Q: What does r²SCAN give for Li4HgP2 (R-3m)?
A: The hole mass (harmonic mean over directions) is 0.613 m_e.

Q: What does r²SCAN+D4 give for As1 La1 O4 (I4$_1$/amd)?
A: The mean electronic relative permittivity is 3.376, the long-wavelength refractive index (mean over directions) is 1.837 and the birefringence (extraordinary less ordinary index) is 0.105.

Measurements on Co1 Y1 (amorphous) find a saturation moment per atom of 0.3 μB (film, 4.2 K).
Task: estimate the mBEEF result for Co1 Y1 (Cmcm) (lattice parameters set to YGe values).
Answer: magnetic moment 0.41 μB/atom

Q: What does PET-OMat-S (machine-learned potential) give for Hg3TeS2 (C2)?
A: The volume is 31.0 Å³/atom.

Task: estimate the r²SCAN result for Ag1 Ba1 Li1 Se4 V1 (I$\bar{4}$).
Answer: density 4.901 g/cm³, mean distance to the nearest neighbour 2.555 Å, lattice constant a 7.056 Å, lattice constant c 8.424 Å and mean distance from the Li site to its 4 nearest neighbours 2.634 Å

Task: estimate the r²SCAN+rVV10 result for Au8 Cr1 Zr1 (P4/m).
Answer: formation energy -0.26 eV/atom

Task: estimate the PBEsol result for Ag1 Ca1 La1 Te3 (P2$_1$/m).
Answer: formation energy -1.23 eV/atom

Q: What does vdW-DF-cx give for RbYSTe (R3m)?
A: The volume is 31.0 Å³/atom.

Q: What does PET-OMAD-S (machine-learned potential) give for Ni1 Si4 Zr1 (R$\bar{3}$m)?
A: The volume is 15.4 Å³/atom.

Q: What does r²SCAN give for GaAlN2 (P4/nmm)?
A: The lattice constant a is 2.921 Å, the lattice constant c is 8.289 Å, the density is 5.858 g/cm³, the mean distance to the nearest neighbour is 2.026 Å, the shortest distance from N to its first shell of neighbours is 1.994 Å and the longest distance from N to its first shell of neighbours is 2.157 Å.

Task: estimate the r²SCAN result for Cu1 Ge2 Pd1 Sr1 (I$\bar{4}$m2) (under 4 GPa).
Answer: volume 18.4 Å³/atom

Q: What does r²SCAN give for Mg2 Rh1 Sr1 (R3m)?
A: The density is 3.825 g/cm³, the mean distance to the nearest neighbour is 2.818 Å, the lattice constant a is 4.606 Å, the lattice constant c is 16.95 Å and the mean distance from the Rh site to its 7 nearest neighbours is 2.786 Å.

Q: What does PBEsol+DMFT give for Hf1 Nb1 Sn1 Ti1 (P4mm)?
A: The largest lasting moment of a d shell in the paramagnet is 0.108 μB, the largest instantaneous moment of a d shell is 1.729 μB and the mass enhancement of the quasiparticles is 1.105.

Experimentally, Si (Fd-3m) has a smallest direct gap of 3.4 eV (300 K).
Q: What does ωB97X give for Si (C2/m)?
A: The computed smallest direct gap is 5.832 eV.

Q: What does HSE06+D3 give for Al1 In3 S6 (Cm) (under 2 GPa)?
A: The lowest optical phonon at the zone centre (negative if imaginary) is -46.07 cm⁻¹.

Task: estimate the PBEsol result for B2 Ga2 P3 Sb1 (R3m).
Answer: elastic constant C13 43.66 GPa, elastic constant C33 239.7 GPa, elastic constant C44 58.95 GPa, Poisson's ratio (Hill average) 0.222, Vickers hardness (empirical estimate) 10.34 GPa and longitudinal speed of sound in a polycrystal 6.525 km/s

Task: estimate the PBEsol result for AgAlO2 (P63/mmc) (-0.75% biaxial strain in the (11-20) plane).
Answer: lowest optical phonon at the zone centre (negative if imaginary) 46.65 cm⁻¹, mean electronic relative permittivity 6.013 and long-wavelength refractive index (mean over directions) 2.452

Task: estimate the SevenNet-0 (machine-learned potential) result for C1 Si5 (I$\bar{4}$m2).
Answer: volume 16.2 Å³/atom

Q: What does PET-MAD-S 1.6 (machine-learned potential) give for P1 Pt3 Y1 (P4mm) (-3% biaxial strain in (001), no Poisson relaxation)?
A: The energy relative to the unstrained cell is 35.17 meV/atom and the mean in-plane stress, positive in tension is -11.67 GPa.

Q: What does r²SCAN give for Ge1 K4 P4 Si1 (I222) ([001] axis strained uniaxially by +2%)?
A: The volume is 28.1 Å³/atom.

Q: What does HSE06 give for Si1 Sn1 (P6$_3$mc)?
A: The lowest optical phonon at the zone centre (negative if imaginary) is 38.22 cm⁻¹.

Task: estimate the SevenNet-l3i5 (machine-learned potential) result for TiNiIrAl (F-43m) (at 8 GPa).
Answer: lowest optical phonon at the zone centre (negative if imaginary) 90.83 cm⁻¹

Q: What does r²SCAN+rVV10 give for C2 Hg2 N1 P3 (P2$_1$) (remark: doubtful: the cell and its end members may not have kept one structure)?
A: The energy of mixing from HgCN2 and HgCP2 in the P21/c structure is -92.65 meV/atom.

Task: estimate the HSE06 result for Ni2 Ru1 Zn3 (P4/mmm).
Answer: density of states within about 0.2 eV of the Fermi level 0.518 states/eV per atom